1. Sb2SeTe2, isolated sheet: SevenNet-l3i5 (machine-learned potential) softest optical mode frequency at q = 0 (negative if unstable) 31.24 cm^-1
2. ordered Sn0.75Si0.25O2 (Immm): RPBE (remark: doubtful: it includes the strain energy of another functional's geometry) formation energy -1.53 eV/atom
3. BeZn3S4 (P3m1): LDA calculated VBM–CBM gap 2.62 eV
4. CsCl-type RuZr, at p = 10 GPa: GGA-PBEsol calculated VBM–CBM gap 0.00 eV
5. K2PtCl6-type rubidium hexachlorohafnate: GGA-PBEsol bulk elastic modulus 15 GPa
6. AlGa2N4Y (Pm): GGA-PBEsol electron effective mass m* 0.21 m₀
7. GaAl4As5 (R3m), on the lattice of GaAl4P5: GGA-PBEsol softest optical mode frequency at q = 0 (negative if unstable) 41.46 cm^-1, average electronic part of the relative permittivity 9.570, mean long-wavelength refractive index 3.094
8. ordered Mg0.25Zn0.75O (Cc), -3% equibiaxial strain in (001): r²SCAN cell length a 10.07 Å, lattice constant b 6.295 Å, unit-cell parameter c 5.822 Å, calculated density 5.121 g/cm3, average distance from each atom to its closest neighbor 1.954 Å, minimum distance from O to its nearest neighbors 1.945 Å
9. beta-lithium aluminium oxide, lattice parameters set to LiGaO2 values: GGA-PBEsol εs 6.9
10. AlI2Pb2Pd3 (Imm2): LDA (remark: doubtful: the k-mesh, or the interpolation on it, may be too coarse) density of states within about 0.2 eV of the Fermi energy 0.333 states/eV per atom
11. B4Ga3InO12 (R32), -0.8% equibiaxial strain in (0001): HSE06@PBE calculated lowest direct band-gap energy E_dir 4.424 eV
12. Ag2Li (Fd-3m), +2% equibiaxial strain in (001): AM05 density of states within about 0.2 eV of the Fermi energy 0.314 states/eV per atom
13. In4Te2SeS (P3m1), +4.5% biaxial strain in the (0001) plane, other dimensions held: HSE06@PBE (remark: doubtful: the step to a band edge, which was taken from another method's bands, may not hold here) calculated VBM–CBM gap 0.00 eV
14. hafnium germanate (I-4m2): r²SCAN (remark: doubtful: it includes the strain energy of another functional's geometry) formation energy -2.67 eV/atom
15. InSn2 (P2): GGA-PBEsol formation energy 0.00 eV/atom
16. MgZnO2 (R3m): GGA-PBE E − E(P-4m2 ordering) 1.481 meV per atom
17. GaO3Sc (Cm), +5.4% shear, axes [001] and [010]: rev-vdW-DF2 electron effective mass m* 0.41 m₀
18. C4Hf2WZr (C2/m): r²SCAN calculated VBM–CBM gap 0.00 eV
19. CdGeTe4Tl2 (I-42m): WC calculated VBM–CBM gap 0.00 eV
20. sinoite (disilicon dinitride oxide), +2% axial strain in the [001] direction: GW (G₀W₀@PBE) calculated lowest direct band-gap energy E_dir 6.908 eV
21. cadmium metastannate (C2/m), -2% equibiaxial strain in (010): GGA-PBE elastic strain energy 7.347 meV per atom, average in-plane stress (tensile positive) -3.808 GPa
22. ordered Hf0.25Ti0.75O2 (C222): RPBE calculated VBM–CBM gap 2.28 eV
23. In2GaAlS6 (R3): MS2 hole effective mass (harmonic mean over directions) 0.671 m₀
24. Ta3Nb5N8 (Imm2), +1.2% uniaxial strain along [001]: GGA-PBE cell length a 2.969 Å, lattice constant b 22.31 Å, unit-cell parameter c 5.219 Å, calculated density 10.76 g/cm3, average distance from each atom to its closest neighbor 2.209 Å, minimum distance from Nb to its nearest neighbors 2.216 Å